First-principles data

Q: What does DFT-r2SCAN give for half-Heusler TbNiSb?
A: The electron polaron mass is 0.73 m_e.